Computed values

1. diamond (carbon), Mg–N complex (Mg_C–N_C), most stable configuration of each charge state: hybrid DFT (HSE06) formation energy change ΔE_form of the defect in charge state 0 for a -1.5% hydrostatic change in cell volume 436 meV, formation energy change ΔE_form of the defect in charge state 0 for a +1.5% hydrostatic change in cell volume -429 meV, formation energy relative to the unstrained crystal at -2% biaxial strain in the (001) plane, most stable orientation, defect charge 0 919 meV, formation energy relative to the unstrained crystal at +2% biaxial strain in the (001) plane, most stable orientation, defect charge 0 -1102 meV, change in defect formation energy at -1% strain under uniaxial stress along [110] for charge state 0, most favorable orientation 191 meV, change in defect formation energy at +1% strain under uniaxial stress along [110] for charge state 0, most favorable orientation -284 meV
2. gallium arsenide, Sn–vacancy complex (Sn_Ga–Va_As), most stable configuration of each charge state: hybrid DFT (HSE06) variation in defect formation energy with Fermi level at the top of the valence band, charge state +2, isotropic volume change of -1.5% 66 meV, variation in defect formation energy with Fermi level at the top of the valence band, charge state +2, isotropic volume change of +1.5% -79 meV, strain-induced change in formation energy of the defect in charge state +2 with the Fermi level at the valence band maximum, most favourable orientation, (001) biaxial strain of -2% 218 meV, strain-induced change in formation energy of the defect in charge state +2 with the Fermi level at the valence band maximum, most favourable orientation, (001) biaxial strain of +2% 120 meV, formation enthalpy change of the defect in charge state +2 with uniaxial loading along [110] to -1% strain, preferred orientation, Fermi energy at the valence-band edge 127 meV, formation enthalpy change of the defect in charge state +2 with uniaxial loading along [110] to +1% strain, preferred orientation, Fermi energy at the valence-band edge 24 meV
3. indium phosphide, N–vacancy complex (N_P–Va_P), most stable configuration of each charge state: hybrid DFT (HSE06) variation in defect formation energy with Fermi level at the top of the valence band, charge state +3, isotropic volume change of -1.5% 17 meV, variation in defect formation energy with Fermi level at the top of the valence band, charge state +3, isotropic volume change of +1.5% -24 meV, strain-induced change in formation energy of the defect in charge state +3 with the Fermi level at the valence band maximum, most favourable orientation, (001) biaxial strain of -2% 164 meV, strain-induced change in formation energy of the defect in charge state +3 with the Fermi level at the valence band maximum, most favourable orientation, (001) biaxial strain of +2% 248 meV, formation enthalpy change of the defect in charge state +3 with uniaxial loading along [110] to -1% strain, preferred orientation, Fermi energy at the valence-band edge 146 meV, formation enthalpy change of the defect in charge state +3 with uniaxial loading along [110] to +1% strain, preferred orientation, Fermi energy at the valence-band edge 49 meV
4. cubic yttrium oxide, Ge–H complex (Ge_Y–H_i), most stable configuration of each charge state: hybrid DFT (HSE06) (remark: not checked against measurements) formation energy change ΔE_form of the defect in charge state 0 for a -1.5% hydrostatic change in cell volume 102 meV, formation energy change ΔE_form of the defect in charge state 0 for a +1.5% hydrostatic change in cell volume -110 meV, formation energy relative to the unstrained crystal at -2% biaxial strain in the (001) plane, most stable orientation, defect charge 0 11 meV, formation energy relative to the unstrained crystal at +2% biaxial strain in the (001) plane, most stable orientation, defect charge 0 -226 meV, change in defect formation energy at -1% strain under uniaxial stress along [110] for charge state 0, most favorable orientation -10 meV, change in defect formation energy at +1% strain under uniaxial stress along [110] for charge state 0, most favorable orientation -48 meV
5. monoclinic HfO2 (space group P21/c), In on Hf's site next to In on Hf's site, in its lowest form at each charge: hybrid DFT (HSE06) (remark: not checked against measurements) formation energy change ΔE_form of the defect in charge state 0 for a -1.5% hydrostatic change in cell volume 122 meV, formation energy change ΔE_form of the defect in charge state 0 for a +1.5% hydrostatic change in cell volume -108 meV, formation energy at -2% (001) biaxial strain relative to the unstrained crystal, q = 0 180 meV, formation energy at +2% (001) biaxial strain relative to the unstrained crystal, q = 0 -234 meV, formation energy relative to the unstrained crystal at -1% strain under [100] uniaxial stress, defect charge 0 54 meV, formation energy relative to the unstrained crystal at +1% strain under [100] uniaxial stress, defect charge 0 -54 meV
6. bixbyite indium oxide (space group Ia-3), Zn–F complex (Zn_In–F_i), most stable configuration of each charge state: hybrid DFT (HSE06) (remark: the supercell may bias an open shell's anisotropy; not checked against measurements) variation in defect formation energy with Fermi level at the top of the valence band, charge state -1, isotropic volume change of -1.5% 68 meV, variation in defect formation energy with Fermi level at the top of the valence band, charge state -1, isotropic volume change of +1.5% -72 meV, strain-induced change in formation energy of the defect in charge state -1 with the Fermi level at the valence band maximum, most favourable orientation, (001) biaxial strain of -2% 10 meV, strain-induced change in formation energy of the defect in charge state -1 with the Fermi level at the valence band maximum, most favourable orientation, (001) biaxial strain of +2% -155 meV, formation enthalpy change of the defect in charge state -1 with uniaxial loading along [110] to -1% strain, preferred orientation, Fermi energy at the valence-band edge -34 meV, formation enthalpy change of the defect in charge state -1 with uniaxial loading along [110] to +1% strain, preferred orientation, Fermi energy at the valence-band edge -73 meV
7. gallium nitride, Fe–F complex (Fe_Ga–F_i), most stable configuration of each charge state: hybrid DFT (HSE06) (remark: not checked against measurements) variation in defect formation energy with Fermi level at the top of the valence band, charge state -1, isotropic volume change of -1.5% 177 meV, variation in defect formation energy with Fermi level at the top of the valence band, charge state -1, isotropic volume change of +1.5% -172 meV, strain-induced shift in formation energy under -2% in-plane biaxial strain on (001), q = -1, EF = E_VBM 294 meV, strain-induced shift in formation energy under +2% in-plane biaxial strain on (001), q = -1, EF = E_VBM -439 meV, formation enthalpy change of the defect in charge state -1 with uniaxial loading along [100] to -1% strain, preferred orientation, Fermi energy at the valence-band edge 12 meV, formation enthalpy change of the defect in charge state -1 with uniaxial loading along [100] to +1% strain, preferred orientation, Fermi energy at the valence-band edge -88 meV
8. zinc-blende ZnSe (space group F-43m), Ti on Zn's site, in its lowest form at each charge: hybrid DFT (HSE06) (remark: not checked against measurements) formation energy change ΔE_form of the defect in charge state 0 for a -1.5% hydrostatic change in cell volume 52 meV, formation energy change ΔE_form of the defect in charge state 0 for a +1.5% hydrostatic change in cell volume -50 meV, formation energy relative to the unstrained crystal at -2% biaxial strain in the (001) plane, most stable orientation, defect charge 0 52 meV, formation energy relative to the unstrained crystal at +2% biaxial strain in the (001) plane, most stable orientation, defect charge 0 -62 meV, change in defect formation energy at -1% strain under uniaxial stress along [110] for charge state 0, most favorable orientation 14 meV, change in defect formation energy at +1% strain under uniaxial stress along [110] for charge state 0, most favorable orientation -15 meV
9. zinc telluride, Bi substituting for Zn, most stable configuration of each charge state: hybrid DFT (HSE06) (remark: not checked against measurements) variation in defect formation energy with Fermi level at the top of the valence band, charge state -1, isotropic volume change of -1.5% 132 meV, variation in defect formation energy with Fermi level at the top of the valence band, charge state -1, isotropic volume change of +1.5% -133 meV, strain-induced change in formation energy of the defect in charge state -1 with the Fermi level at the valence band maximum, most favourable orientation, (001) biaxial strain of -2% 54 meV, strain-induced change in formation energy of the defect in charge state -1 with the Fermi level at the valence band maximum, most favourable orientation, (001) biaxial strain of +2% -300 meV, formation enthalpy change of the defect in charge state -1 with uniaxial loading along [110] to -1% strain, preferred orientation, Fermi energy at the valence-band edge -22 meV, formation enthalpy change of the defect in charge state -1 with uniaxial loading along [110] to +1% strain, preferred orientation, Fermi energy at the valence-band edge -78 meV
10. gallium phosphide, Zn–vacancy complex (Zn_Ga–Va_P), most stable configuration of each charge state: hybrid DFT (HSE06) (remark: not checked against measurements) formation energy change ΔE_form of the defect in charge state 0 for a -1.5% hydrostatic change in cell volume -76 meV, formation energy change ΔE_form of the defect in charge state 0 for a +1.5% hydrostatic change in cell volume 57 meV, formation energy relative to the unstrained crystal at -2% biaxial strain in the (001) plane, most stable orientation, defect charge 0 -253 meV, formation energy relative to the unstrained crystal at +2% biaxial strain in the (001) plane, most stable orientation, defect charge 0 8 meV, change in defect formation energy at -1% strain under uniaxial stress along [110] for charge state 0, most favorable orientation -99 meV, change in defect formation energy at +1% strain under uniaxial stress along [110] for charge state 0, most favorable orientation -3 meV
11. monoclinic ZrO2 (space group P21/c), Mg on Zr's site next to Ti on Zr's site, in its lowest form at each charge: hybrid DFT (HSE06) (remark: not checked against measurements) variation in defect formation energy with Fermi level at the top of the valence band, charge state -2, isotropic volume change of -1.5% -63 meV, variation in defect formation energy with Fermi level at the top of the valence band, charge state -2, isotropic volume change of +1.5% 85 meV, strain-induced shift in formation energy under -2% in-plane biaxial strain on (001), q = -2, EF = E_VBM -52 meV, strain-induced shift in formation energy under +2% in-plane biaxial strain on (001), q = -2, EF = E_VBM 63 meV, change in defect formation energy at -1% strain under uniaxial stress along [100], charge state -2, Fermi level at the VBM 50 meV, change in defect formation energy at +1% strain under uniaxial stress along [100], charge state -2, Fermi level at the VBM -45 meV
12. diamond cubic Si (space group Fd-3m), S on Si's site next to Te on Si's site, in its lowest form at each charge: hybrid DFT (HSE06) variation in defect formation energy with Fermi level at the top of the valence band, charge state +1, isotropic volume change of -1.5% 108 meV, variation in defect formation energy with Fermi level at the top of the valence band, charge state +1, isotropic volume change of +1.5% -109 meV, strain-induced change in formation energy of the defect in charge state +1 with the Fermi level at the valence band maximum, most favourable orientation, (001) biaxial strain of -2% 183 meV, strain-induced change in formation energy of the defect in charge state +1 with the Fermi level at the valence band maximum, most favourable orientation, (001) biaxial strain of +2% -109 meV, formation enthalpy change of the defect in charge state +1 with uniaxial loading along [110] to -1% strain, preferred orientation, Fermi energy at the valence-band edge 66 meV, formation enthalpy change of the defect in charge state +1 with uniaxial loading along [110] to +1% strain, preferred orientation, Fermi energy at the valence-band edge -42 meV
13. cubic boron arsenide (space group F-43m), Si–vacancy complex (Si_As–Va_B), most stable configuration of each charge state: hybrid DFT (HSE06) (remark: not checked against measurements) variation in defect formation energy with Fermi level at the top of the valence band, charge state -2, isotropic volume change of -1.5% -70 meV, variation in defect formation energy with Fermi level at the top of the valence band, charge state -2, isotropic volume change of +1.5% 54 meV, strain-induced change in formation energy of the defect in charge state -2 with the Fermi level at the valence band maximum, most favourable orientation, (001) biaxial strain of -2% -484 meV, strain-induced change in formation energy of the defect in charge state -2 with the Fermi level at the valence band maximum, most favourable orientation, (001) biaxial strain of +2% -366 meV, formation enthalpy change of the defect in charge state -2 with uniaxial loading along [110] to -1% strain, preferred orientation, Fermi energy at the valence-band edge -268 meV, formation enthalpy change of the defect in charge state -2 with uniaxial loading along [110] to +1% strain, preferred orientation, Fermi energy at the valence-band edge -134 meV
14. zinc oxide, Ag–F complex (Ag_Zn–F_O), most stable configuration of each charge state: hybrid DFT (HSE06) (remark: not checked against measurements) formation energy change ΔE_form of the defect in charge state 0 for a -1.5% hydrostatic change in cell volume 152 meV, formation energy change ΔE_form of the defect in charge state 0 for a +1.5% hydrostatic change in cell volume -150 meV, formation energy at -2% (001) biaxial strain relative to the unstrained crystal, q = 0 178 meV, formation energy at +2% (001) biaxial strain relative to the unstrained crystal, q = 0 -236 meV, change in defect formation energy at -1% strain under uniaxial stress along [100] for charge state 0, most favorable orientation 26 meV, change in defect formation energy at +1% strain under uniaxial stress along [100] for charge state 0, most favorable orientation -35 meV
15. beta-gallium oxide, Be–Ca complex (Be_Ga–Ca_Ga), most stable configuration of each charge state: hybrid DFT (HSE06) (remark: the pair may not be bound; not checked against measurements) variation in defect formation energy with Fermi level at the top of the valence band, charge state -2, isotropic volume change of -1.5% 98 meV, variation in defect formation energy with Fermi level at the top of the valence band, charge state -2, isotropic volume change of +1.5% -105 meV, strain-induced shift in formation energy under -2% in-plane biaxial strain on (001), q = -2, EF = E_VBM 220 meV, strain-induced shift in formation energy under +2% in-plane biaxial strain on (001), q = -2, EF = E_VBM -466 meV, change in defect formation energy at -1% strain under uniaxial stress along [100], charge state -2, Fermi level at the VBM 39 meV, change in defect formation energy at +1% strain under uniaxial stress along [100], charge state -2, Fermi level at the VBM -45 meV
16. Si2N2O (space group Cmc21), Al on Si's site next to N on O's site, in its lowest form at each charge: hybrid DFT (HSE06) (remark: the pair may not be bound; the supercell may bias an open shell's anisotropy; not checked against measurements) variation in defect formation energy with Fermi level at the top of the valence band, charge state -1, isotropic volume change of -1.5% 149 meV, variation in defect formation energy with Fermi level at the top of the valence band, charge state -1, isotropic volume change of +1.5% -149 meV, strain-induced shift in formation energy under -2% in-plane biaxial strain on (001), q = -1, EF = E_VBM 376 meV, strain-induced shift in formation energy under +2% in-plane biaxial strain on (001), q = -1, EF = E_VBM -387 meV, change in defect formation energy at -1% strain under uniaxial stress along [100], charge state -1, Fermi level at the VBM 87 meV, change in defect formation energy at +1% strain under uniaxial stress along [100], charge state -1, Fermi level at the VBM -95 meV